At the HSE06 on r2SCAN geometries level, an O atom (bonded to 2 In and 2 Zn; 2.59 Å from the defect) at an O vacancy holding one H (charge +1; as H on metal; the missing O was bonded to 2 In and 2 Zn; nearest metals Zn at 1.9 Å, In at 2.1 Å, In at 2.2 Å, Zn at 2.7 Å and Zn at 3.4 Å) in amorphous InZnO_x (In/Zn = 1/2) (remark: such values missed their lab check; a learned potential made the glass; includes a lasting rearrangement of the glass) shows a ¹⁷O quadrupole coupling C_Q (eQV_zz/h) of -2.14 MHz. At the HSE06 on r2SCAN geometries level, an O atom (bonded to 2 In and 1 Ga; 2.80 Å from the defect) at an O vacancy holding one H (charge +1; as H on metal; the missing O was bonded to 1 In, 1 Ga and 2 Zn; nearest metals Zn at 1.9 Å, Zn at 2.0 Å, Ga at 2.1 Å, In at 2.4 Å and In at 3.3 Å) in amorphous In-Ga-Zn oxide (In:Ga:Zn = 2:3:1) (remark: such values missed their lab check; a learned potential made the glass) shows a ¹⁷O quadrupole coupling C_Q (eQV_zz/h) of 6.24 MHz. At the LAK on r2SCAN geometries level, an O atom (neighbours Ga at 1.90 Å (which has 4 O), Zn at 2.04 Å (4 O), Zn at 2.19 Å (4 O), In at 2.21 Å (5 O); 2.19 Å from the defect) at an O vacancy (charge 0; the missing O was bonded to 3 In and 1 Zn; nearest metals In at 2.2 Å, In at 2.3 Å, Zn at 2.4 Å, Zn at 3.2 Å and Zn at 3.2 Å) in amorphous indium gallium zinc oxide with an atomic ratio of In:Ga:Zn = 2:1:3 (remark: such values missed their lab check; a learned potential made the glass; it may ionize in a larger cell; includes a lasting rearrangement of the glass) shows a ¹⁷O quadrupole coupling C_Q (eQV_zz/h) of -2.31 MHz and a η_Q of 0.73. At the r2SCAN with semicore states level, an O atom (bonded to 3 In and 1 Ga at 1.87 to 2.31 Å) in amorphous InGaO_x (In/Ga = 1/1) (pristine structure from quench run 7) (remark: such values missed their lab check; a learned potential made the glass) shows a ¹⁷O quadrupole coupling C_Q (eQV_zz/h) of 2.01 MHz. According to r2SCAN, an O atom (bonded to 2 In and 1 Zn; 2.92 Å from the defect) at an O vacancy (charge +2; the missing O was bonded to 2 In and 1 Ga; nearest metals Ga at 1.8 Å, In at 2.4 Å, In at 2.6 Å, Zn at 3.2 Å and In at 3.5 Å) in amorphous indium gallium zinc oxide with an atomic ratio of In:Ga:Zn = 5:1:6 (remark: such values missed their lab check; a learned potential made the glass) has a ¹⁷O quadrupole coupling C_Q (eQV_zz/h) of 4.10 MHz and a η_Q of 0.79. At the HSE06 on r2SCAN geometries level, an O atom (bonded to 2 Ga and 1 Zn; 3.68 Å from the defect) at interstitial H (charge -1; as a hydroxyl; nearest metals Ga at 2.5 Å, Zn at 2.6 Å, Ga at 2.7 Å, Zn at 2.7 Å and Zn at 2.9 Å) in amorphous GaZnO_x (Ga/Zn = 2/1) (remark: such values missed their lab check; a learned potential made the glass; metals trap two of the electrons; includes a lasting rearrangement of the glass; the sign means little, as η is near 1) shows a ¹⁷O quadrupole coupling C_Q (eQV_zz/h) of 3.62 MHz. At the LAK on r2SCAN geometries level, an O atom (bonded to 3 In; 3.92 Å from the defect) at interstitial H (charge +1; as a hydroxyl; nearest metals In at 2.5 Å, In at 2.7 Å, In at 2.9 Å, In at 3.2 Å and In at 3.3 Å) in amorphous InGaO_x (In/Ga = 3/1) (remark: such values missed their lab check; a learned potential made the glass) shows a ¹⁷O quadrupole coupling C_Q (eQV_zz/h) of 6.11 MHz. According to HSE06 on r2SCAN geometries, an O atom (bonded to 3 In and 1 Zn; 3.58 Å from the defect) at an O vacancy (charge 0; the missing O was bonded to 2 In and 2 Zn; nearest metals Zn at 1.6 Å, Zn at 1.8 Å, In at 1.8 Å, In at 2.5 Å and Zn at 3.7 Å) in amorphous indium gallium zinc oxide with an atomic ratio of In:Ga:Zn = 3:1:1 (remark: such values missed their lab check; a learned potential made the glass) has a ¹⁷O quadrupole coupling C_Q (eQV_zz/h) of -1.93 MHz. According to LAK on r2SCAN geometries, an O atom (bonded to 3 In and 1 Ga at 1.89 to 2.50 Å) in amorphous indium gallium zinc oxide with an atomic ratio of In:Ga:Zn = 3:2:1 (pristine structure from quench run 6) (remark: such values missed their lab check; a learned potential made the glass; the sign means little, as η is near 1) has a ¹⁷O quadrupole coupling C_Q (eQV_zz/h) of 2.66 MHz. At the LAK on r2SCAN geometries level, an O atom (bonded to 4 In; 3.58 Å from the defect) at an O vacancy (charge +2; the missing O was bonded to 3 In; nearest metals In at 1.9 Å, In at 2.0 Å, In at 2.2 Å, In at 3.7 Å and In at 3.9 Å) in amorphous InZnO_x (In/Zn = 5/1) (remark: such values missed their lab check; a learned potential made the glass) shows a ¹⁷O quadrupole coupling C_Q (eQV_zz/h) of -2.16 MHz. According to r2SCAN with semicore states, an O atom (bonded to 2 In and 1 Zn at 2.01 to 2.10 Å) in amorphous InZnO_x (In/Zn = 2/1) (pristine structure from quench run 4) (remark: such values missed their lab check; a learned potential made the glass) has a ¹⁷O quadrupole coupling C_Q (eQV_zz/h) of 5.15 MHz. At the HSE06 on r2SCAN geometries level, an O atom (bonded to 1 In, 1 Ga and 2 Zn; 3.18 Å from the defect) at an O vacancy with one H 4.6 Å away (charge +1; as H on metal; the missing O was bonded to 1 In and 3 Zn; the metals nearest to the vacant site are Zn at 1.9 Å, Zn at 2.3 Å, In at 2.6 Å, Zn at 2.9 Å and Ga at 3.2 Å) in a-InGaZnO4 (cooling rate 270 K/ps) (remark: such values missed their lab check; a learned potential made the glass; includes a lasting rearrangement of the glass) shows a ¹⁷O quadrupole coupling C_Q (eQV_zz/h) of 2.76 MHz. At the r2SCAN level, an O atom (bonded to 1 In and 2 Ga; 3.02 Å from the defect) at an O vacancy holding one H (charge -1; as H on metal; the missing O was bonded to 1 In and 2 Ga; nearest metals Ga at 1.4 Å, Ga at 1.6 Å, In at 2.4 Å, Ga at 2.9 Å and Ga at 3.4 Å) in amorphous In-Ga oxide (In:Ga = 1:5) (remark: such values missed their lab check; a learned potential made the glass; metals trap two of the electrons, and in HSE06 such forms are almost never as stable as charge +1) shows a ¹⁷O quadrupole coupling C_Q (eQV_zz/h) of 4.33 MHz and a η_Q of 0.78. According to LAK on r2SCAN geometries, an O atom (bonded to 2 In and 1 Ga; 3.01 Å from the defect) at interstitial H (charge -1; as H on metal; nearest metals Ga at 1.6 Å, Zn at 2.2 Å, Zn at 2.6 Å, Ga at 3.1 Å and Ga at 3.2 Å) in amorphous In-Ga-Zn oxide (In:Ga:Zn = 1:2:1) (remark: such values missed their lab check; a learned potential made the glass; usually not the lowest form at this charge; includes a lasting rearrangement of the glass) has a ¹⁷O quadrupole coupling C_Q (eQV_zz/h) of 4.91 MHz. According to r2SCAN, an O atom (bonded to 1 In, 1 Ga and 1 Zn; 3.29 Å from the defect) at an O vacancy (charge 0; the missing O was bonded to 2 In and 1 Zn; nearest metals In at 1.8 Å, Zn at 2.0 Å, In at 2.1 Å, In at 3.5 Å and Ga at 3.5 Å) in amorphous indium gallium zinc oxide with an atomic ratio of In:Ga:Zn = 4:2:3 (remark: such values missed their lab check; a learned potential made the glass; the sign means little, as η is near 1) has a ¹⁷O quadrupole coupling C_Q (eQV_zz/h) of 4.23 MHz and a η_Q of 0.90. At the r2SCAN level, an O atom (bonded to 1 In, 1 Ga and 1 Zn; 3.19 Å from the defect) at an O vacancy holding one H (charge +1; as H on metal; the missing O was bonded to 2 In and 1 Ga; nearest metals In at 2.0 Å, Ga at 2.0 Å, In at 2.1 Å, Ga at 3.2 Å and Zn at 3.6 Å) in amorphous indium gallium zinc oxide with an atomic ratio of In:Ga:Zn = 2:1:2 (remark: such values missed their lab check; a learned potential made the glass; includes a lasting rearrangement of the glass; the sign means little, as η is near 1) shows a ¹⁷O quadrupole coupling C_Q (eQV_zz/h) of 4.56 MHz and a η_Q of 0.91. At the LAK on r2SCAN geometries level, an O atom (bonded to 1 In and 3 Zn; 3.94 Å from the defect) at an O vacancy with one H 2.1 Å away (charge -1; as H on metal; the missing O was bonded to 1 Ga and 2 Zn; the metals nearest to the vacant site are Ga at 1.5 Å, Zn at 1.6 Å, Zn at 1.9 Å, Ga at 3.3 Å and Zn at 3.4 Å) in amorphous In-Ga-Zn oxide (In:Ga:Zn = 1:1:4) (remark: such values missed their lab check; a learned potential made the glass; it may ionize in a larger cell; metals trap two of the electrons, and in HSE06 such forms are almost never as stable as charge +1; the sign means little, as η is near 1) shows a ¹⁷O quadrupole coupling C_Q (eQV_zz/h) of 2.16 MHz. According to HSE06 on r2SCAN geometries, an O atom (bonded to 1 In and 3 Zn; 3.56 Å from the defect) at interstitial H (charge -1; as a hydroxyl; nearest metals Ga at 2.4 Å, In at 2.6 Å, In at 2.7 Å, In at 2.7 Å and In at 3.2 Å) in amorphous indium gallium zinc oxide with an atomic ratio of In:Ga:Zn = 10:1:1 (remark: such values missed their lab check; a learned potential made the glass; metals trap two of the electrons, and in HSE06 such forms are almost never as stable as charge +1; includes a lasting rearrangement of the glass) has a ¹⁷O quadrupole coupling C_Q (eQV_zz/h) of 2.13 MHz. According to HSE06 on r2SCAN geometries, an O atom (bonded to 1 In and 2 Ga; 2.84 Å from the defect) at interstitial H (charge -1; as H on metal; nearest metals In at 1.8 Å, Ga at 1.9 Å, Ga at 2.7 Å, Ga at 3.2 Å and In at 3.2 Å) in amorphous indium gallium zinc oxide with an atomic ratio of In:Ga:Zn = 2:1:1 (remark: such values missed their lab check; a learned potential made the glass; the structure isn't a minimum in HSE06; usually not the lowest form at this charge; includes a lasting rearrangement of the glass) has a ¹⁷O quadrupole coupling C_Q (eQV_zz/h) of 5.99 MHz. According to HSE06 on r2SCAN geometries, an O atom (bonded to 4 Zn; 2.75 Å from the defect) at an O vacancy with one H 2.5 Å away (charge -1; as H on metal; the missing O was bonded to 1 Ga and 2 Zn; the metals nearest to the vacant site are Zn at 1.3 Å, Ga at 1.7 Å, Ga at 2.8 Å, Zn at 2.9 Å and Zn at 3.4 Å) in amorphous indium gallium zinc oxide with an atomic ratio of In:Ga:Zn = 1:3:6 (remark: such values missed their lab check; a learned potential made the glass; metals trap two of the electrons, and in HSE06 such forms are almost never as stable as charge +1) has a ¹⁷O quadrupole coupling C_Q (eQV_zz/h) of 2.92 MHz. According to r2SCAN with semicore states, an O atom (bonded to 3 In at 2.08 to 2.20 Å) in amorphous InGaO_x (In/Ga = 2/1) (pristine structure from quench run 6) (remark: such values missed their lab check; a learned potential made the glass) has a ¹⁷O quadrupole coupling C_Q (eQV_zz/h) of 4.29 MHz. At the r2SCAN level, an O atom (bonded to 3 Ga; 3.32 Å from the defect) at interstitial H (charge -1; as a hydroxyl; nearest metals Ga at 2.2 Å, Zn at 2.5 Å, Ga at 2.5 Å, Ga at 2.7 Å and Ga at 3.1 Å) in amorphous GaZnO_x (Ga/Zn = 5/1) (remark: such values missed their lab check; a learned potential made the glass; metals trap two of the electrons; includes a lasting rearrangement of the glass) shows a ¹⁷O quadrupole coupling C_Q (eQV_zz/h) of 5.66 MHz and a η_Q of 0.33. According to LAK on r2SCAN geometries, an O atom (bonded to 1 Ga and 3 Zn; 3.49 Å from the defect) at an O vacancy with one H 2.6 Å away (charge -1; as H on metal; the missing O was bonded to 4 Zn; the metals nearest to the vacant site are Zn at 1.5 Å, Zn at 1.6 Å, Zn at 1.8 Å, Zn at 2.1 Å and Zn at 3.5 Å) in amorphous GaZnO_x (Ga/Zn = 1/2) (remark: such values missed their lab check; a learned potential made the glass; metals trap two of the electrons, and in HSE06 such forms are almost never as stable as charge +1) has a ¹⁷O quadrupole coupling C_Q (eQV_zz/h) of -3.46 MHz. According to LAK on r2SCAN geometries, an O atom (bonded to 2 Ga and 1 Zn at 1.85 to 1.96 Å) in amorphous GaZnO_x (Ga/Zn = 1/1) (pristine structure from quench run 8) (remark: such values missed their lab check; a learned potential made the glass) has a ¹⁷O quadrupole coupling C_Q (eQV_zz/h) of 4.78 MHz.